transition-state theory on r2SCAN+rVV10 run on bare Cu(111) surface, reaction Ru(EtCp)2 → C14H17Ru* + H* (by C-H scission; Ru(EtCp)2 = bis(ethylcyclopentadienyl)ruthenium) at a full inhibitor layer of butyltrihydroxysilane (bound by Si(nBu)(OH)3 → SiC4H11O3* + ½ H2; 5.4 per nm²), less one molecule per cell,, A = 1.48 nm², P = 10 Pa (remark: not checked against measurements; a higher saddle may lie on the way; an unconfirmed saddle; the inhibitors move aside, over an unknown barrier; the reference layer relaxed to a lower form; with estimated vibrations) finished: Arrhenius Ea of the reaction from the adsorbed state at 250 °C = 2.67 eV, log10(ν / s⁻¹) of the reaction out of the adsorbed state at 250 °C = 13.9, log10 of the forward rate constant from the adsorbed state (s⁻¹) at 250 °C = -11.8, log10(k_rev/s⁻¹) at 250 °C = 9.7, base-10 logarithm of the reactive sticking coefficient, 250 °C = -25.8
transition-state theory on optB88-vdW//r2SCAN+rVV10 run on bare W(110) surface, reaction ZrCp(NMe2)3 → C11H22N3Zr* + H* (by C-H scission; ZrCp(NMe2)3 = (cyclopentadienyl)tris(dimethylamido)zirconium) at a full inhibitor layer of (dimethylamino)trimethylsilane (bound by SiMe3(NMe2) → SiC5H14N* + ½ H2; 2.0 per nm²), A = 1.48 nm², P = 10 Pa (remark: not checked against measurements; a product has no bond to the surface, and might desorb; with estimated vibrations) finished: log10(k_rev/s⁻¹) at 250 °C = 7.1
rev-vdW-DF2//r2SCAN+rVV10 run on bare Rh(111) surface, reaction MoCl5 → MoCl4* + Cl* at a full inhibitor layer of (dimethylamino)trimethylsilane (bound by SiMe3(NMe2) → SiC5H14N* + ½ H2; 2.0 per nm²), in-plane cell area 0.99 nm² (remark: not checked against measurements; its electronic state is in doubt; r2SCAN+rVV10's magnetism here may be an artefact; the inhibitors move aside, over an unknown barrier) finished: reaction energy with the products still adsorbed, referenced to the separated reactants = -3.11 eV
r2SCAN+rVV10 run on clean (100)-oriented TiN surface, reaction C2H5S* → C2H4 + SH* at a full inhibitor layer of diethyl disulfide (bound by Et2S2 → 2 C2H5S*; 2.8 per nm²), in-plane cell area 1.78 nm² (remark: this method missed its lab check on layers' densities and losses; a lower path may exist) finished: activation energy Ea = 2.13 eV
rev-vdW-DF2//r2SCAN+rVV10 run on model ruthenium native oxide, disordered RuO2 on Ru(0001), OH density 3.8 per nm², reaction O-H* + HfCp(OMe)3 → O-Hf(OMe)3* + CpH (HfCp(OMe)3 = (cyclopentadienyl)trimethoxohafnium), in-plane cell area 1.57 nm² (remark: not checked against measurements; its electronic state is in doubt; one patch of a glass that a learned potential made) finished: reaction energy with the products still adsorbed, referenced to the separated reactants = -0.73 eV, reaction energy from the separated reactants to the separated products, with the surface annealed = -0.23 eV
ωB97M-V//r2SCAN+rVV10 run on clean amorphous HfO2, reaction [C6H7N]* + HfCl4 → [C6H7N]·HfCl4* at a full inhibitor layer of aniline (bound by aniline → C6H6N* + H*; 1.7 per nm²), in-plane cell area 1.19 nm² (remark: not checked against measurements; one patch of a glass that a learned potential made) finished: reaction energy with the products still adsorbed, referenced to the separated reactants = -1.88 eV, overall reaction energy, separated reactants to separated products = 1.30 eV
transition-state theory on rev-vdW-DF2//r2SCAN+rVV10 run on amorphous SiO2 with 4.1 OH per nm², trimethylgallium adsorbed on a full inhibitor layer of (dimethylamino)trimethylsilane (bound by SiMe3(NMe2) + H* → SiC3H9* + C2H7N; 2.8 per nm²), 1.45 nm² cell (remark: not checked against measurements; one patch of a glass that a learned potential made; the slab has a lower form; with estimated vibrations) finished: decadic logarithm of the molecular desorption rate constant in s⁻¹ at 150 °C = 12.7
transition-state theory on rev-vdW-DF2//r2SCAN+rVV10 run on a-Si3N4 (F: 4.3 nm⁻², NH: 4.3 nm⁻²), (1-ethyl-1,4-cyclohexadiene)(ethylbenzene)ruthenium adsorbed, A = 1.16 nm², P = 10 Pa (remark: not checked against measurements; crowded by its periodic images; one patch of a glass that a learned potential made; the slab has a lower form) finished: common logarithm of the fraction of sites occupied by the intact molecule at equilibrium at 250 °C, disregarding reactions = -7.2
r2SCAN+rVV10 run on amorphous Al2O3 with 7.2 OH per nm², reaction O-H* + WF6 → O-WF5* + HF at a full inhibitor layer of (dimethylamino)trimethylsilane (bound by SiMe3(NMe2) + H* → SiC3H9* + C2H7N; 2.7 per nm²), 1.11 nm² cell (remark: not checked against measurements; one patch of a glass that a learned potential made; the slab has a lower form) finished: ΔETS (vs. separated reactants) = 0.90 eV, reaction barrier from the adsorbed state = 1.36 eV, TS energy on the inhibited surface relative to that on the uninhibited surface, each at its best site = 1.62 eV, reaction energy with the products still adsorbed, referenced to the separated reactants = 0.32 eV, overall reaction energy, separated reactants to separated products = 0.12 eV
optB88-vdW//r2SCAN+rVV10 run on bare Ru(0001), H2O adsorbed on a full inhibitor layer of (diethylamino)trimethylsilane (bound by SiMe3(NEt2) → SiC7H18N* + ½ H2; 1.9 per nm²), 1.57 nm² cell (remark: r2SCAN+rVV10 missed its lab check on layers' densities and losses; includes a rearrangement of the surface) finished: molecular adsorption energy (negative if bound) = -0.16 eV
transition-state theory on rev-vdW-DF2//r2SCAN+rVV10 run on bare Mo(110) surface, dicarbonyl(methylcyclopentadienyl)(nitrosyl)molybdenum adsorbed on a full inhibitor layer of aniline (bound by aniline → C6H6N* + ½ H2; 2.6 per nm²), A = 1.54 nm², P = 10 Pa (remark: not checked against measurements; with estimated vibrations) finished: common logarithm of the fraction of sites occupied by the intact molecule at equilibrium at 250 °C, disregarding reactions = -8.9
transition-state theory on rev-vdW-DF2//r2SCAN+rVV10 run on Si(100)-(2×1), with one H on each dimer atom, carrying the product of Ru(dmbd)(CO)3 → Ru(dmbd)(CO)2* + CO, reaction Ru(dmbd)(CO)2* + H2 → Ru(dmbd)(CO)(H2)* + CO, 1.18 nm² cell, gas at 10 Pa (remark: not checked against measurements; other bonds change too) finished: log10 of the forward rate constant from the adsorbed state (s⁻¹) at 250 °C = -6.7
rev-vdW-DF2//r2SCAN+rVV10 run on hydroxylated monoclinic ZrO2(-111), with 4.5 bridging OH per nm², carrying the product of O-H* + RuCpEt(CO)2 → O-RuEt(CO)2* + CpH, reaction RuEt(CO)2* + H2 → RuH(CO)2* + C2H6, 1.33 nm² cell (remark: not checked against measurements; the reference surface relaxed to a lower form) finished: reaction energy with the products still adsorbed, referenced to the separated reactants = -0.63 eV, overall reaction energy, separated reactants to separated products = -0.36 eV, reaction energy from the separated reactants to the separated products, with the surface annealed = -0.65 eV, gaseous product desorption energy = 0.28 eV
transition-state theory on optB88-vdW//r2SCAN+rVV10 run on bare Co(0001) surface, MoCl5 adsorbed on a full inhibitor layer of ethanol (bound by EtOH → C2H5O* + ½ H2; 5.4 per nm²), less one molecule per cell,, A = 1.47 nm², P = 10 Pa (remark: not checked against measurements; the reference layer relaxed to a lower form; with estimated vibrations) finished: common logarithm of the fraction of sites occupied by the intact molecule at equilibrium at 400 °C, disregarding reactions = 0.0
r2SCAN+rVV10 run on amorphous MoO3, OH coverage 4.1 nm⁻² (native MoOx model), H2O adsorbed on a full inhibitor layer of butylphosphonic acid (bound by BuPO3H2 + OH* → PC4H10O3* + H2O; 3.4 per nm²), in-plane cell area 1.46 nm² (remark: this method missed its lab check on layers' densities and losses; one patch of a glass that a learned potential made) finished: molecular adsorption energy (negative if bound) = -0.46 eV
transition-state theory on r2SCAN+rVV10 run on bare cubic TaN(100), distorted, MoO2Cl2 adsorbed on a full inhibitor layer of acetic acid (bound by AcOH → C2H3O2* + ½ H2; 5.2 per nm²), 1.54 nm² cell, gas at 10 Pa (remark: not checked against measurements; the adsorbed precursor is ionized, so this holds only at about one per cell; the ideal slab's distortion is peculiar to this cell; with estimated vibrations) finished: common logarithm of the fraction of sites occupied by the intact molecule at equilibrium at 400 °C, disregarding reactions = -5.2
transition-state theory on optB88-vdW//r2SCAN+rVV10 (no better than guessing on published processes) run on pristine Cu(111) against a methylated amorphous SiO2 model of SiOCH bearing 2.8 Si-CH3 and 1.4 OH groups per nm², initial uptake of bis(hexafluoroacetylacetonato)copper with no inhibitor, precursor partial pressure 10 Pa (remark: r2SCAN+rVV10 missed its lab check on sticking probabilities; first steps on ideal surfaces, not a film's selectivity; one patch of a glass that a learned potential made; the limits are for a further step that takes 1 s or no time; the slab may have a lower form; this approach missed its lab check on selectivity; uptake on Cu(111) may be too high) finished: lower bound on the orders of magnitude by which uptake is faster on Cu(111) than on SiOCH at 150 °C = 0.0, lower bound on the orders of magnitude by which uptake is faster on Cu(111) than on SiOCH at 350 °C = 3.3, upper limit of log10 of the uptake rate on Cu(111) over that on SiOCH at 150 °C = 4.5, upper limit of log10 of the uptake rate on Cu(111) over that on SiOCH at 350 °C = 5.0